First-principles data

RPBE//rev-vdW-DF2 predicts that the reaction Rh(EtCp)(cod)* → Rh(cyclo[C(CHCH3)CHCHCHCH])(cod)* + H* on Rh(211) precovered with 1.1 (EtCp) per nm² (1.78 nm² cell, cod: 1,5-cyclooctadiene) has an energy of the transition state relative to the gas-phase reactant of 2.48 eV and an energy of the transition state less that on the clean surface, both relative to the gas of 1.45 eV.
r2SCAN+rVV10//rev-vdW-DF2 gives the reaction Ir(acac)(CO)2* → Ir(CH3C(O)CC(CH3)O)(CO)2* + H* on Ir(211) precovered with 1.6 acac per nm² (1.82 nm² cell, acac: acetylacetonate) (remark: the same calculation in rev-vdW-DF2 missed its lab check on clean surfaces' barriers; the layer has a lower arrangement that the search missed; the layer rearranges into a higher form than its reference, and a lower one may exist; the search may have missed a lower arrangement of the layer) an energy of the transition state relative to the gas-phase reactant of -3.65 eV and an energy of the transition state less that on the clean surface, both relative to the gas of 0.35 eV.
rev-vdW-DF2 predicts that the reaction Ni(tmeda)Cl2* → NiCl2* + tmeda* on Al/Ni-terminated NiAl(110) precovered with 7.3 CH3 per nm² (1.64 nm² cell, tmeda: tetramethylethylenediamine) (remark: this method missed its lab check on clean surfaces' barriers; any barrier to entering the layer is left out; DFT didn't follow the whole path) has an energy of the transition state relative to the gas-phase reactant of -0.36 eV.
rev-vdW-DF2 predicts that (CH3)2NNH2(ads) → N(CH3)2(ads) + NH2(ads) on Cl-covered Ru(0001), initial Cl coverage 5.9 atoms nm⁻² (supercell area of 1.02 nm²) (remark: this method missed its lab check on clean surfaces' barriers; any barrier to entering the layer is left out) has an energy of the transition state relative to the gas-phase reactant of -0.82 eV.
RPBE//rev-vdW-DF2 gives MoH2Cp2* → MoH2(Cp)* + (Cp)* on Mo(110) at an O precoverage of 11.4 nm⁻² (1.75 nm² cell) (remark: the layer has a lower arrangement that the search missed; the barrier may be far too high, as the path may not begin at the reactant's lowest pose; the saddle has no imaginary mode on a rigid slab; the layer rearranges into a higher form than its reference, and a lower one may exist) an energy of the transition state relative to the gas-phase reactant of 1.09 eV.
optB88-vdW//rev-vdW-DF2 gives dissociation of adsorbed MoO$_{2}$Cl$_{2}$ into MoOCl$_{2}$* and O* on Si-terminated MoSi$_{2}$(112) (tetragonal phase) bearing 6.5 CH$_{3}$ per nm² (1.24 nm² cell) (remark: the same calculation in rev-vdW-DF2 missed its lab check on clean surfaces' barriers; the layer has a lower arrangement that the search missed; the surface itself rearranges; the layer rearranges into a higher form than its reference, and a lower one may exist; may include a further rebuilding of the surface) an energy of the transition state relative to the gas-phase reactant of -2.11 eV and an energy of the transition state less that on the clean surface, both relative to the gas of 0.44 eV.
RPBE//rev-vdW-DF2 gives ZrF$_{4}$* ⟶ ZrF$_{3}$* + F* on the Si-terminated ZrSi$_{2}$(021) surface (c < a < b) (remark: an earlier saddle may be higher; only an estimate, as no saddle converged; the top lies below the separated reactants or products) an energy of the transition state relative to the gas-phase reactant of 0.00 eV.
RPBE//rev-vdW-DF2 predicts that cleavage of a bond to I in SiI$_{3}$N(C(CH$_{3}$)(NCH$_{3}$))(CH$_{3}$)* forming SiI$_{2}$N(C(CH$_{3}$)(NCH$_{3}$))(CH$_{3}$)* and I* on CoSi$_{2}$(110) terminated by a mixed Co/Si layer (remark: the saddle has no imaginary mode on a rigid slab; DFT didn't follow the whole path) has an energy of the transition state relative to the gas-phase reactant of 1.41 eV.